compound & symmetry & system & theory & mean density of states in a window of roughly ±0.2 eV centred on EF [states/eV per atom] \\
\hline
ScZrZn6 & P-6m2 & on the lattice of YZrZn6 & r²SCAN & 0.438 \\
TaHfW3 & I4mm & on the lattice of TaNbW3 & rMS-RPBEl & 0.804 \\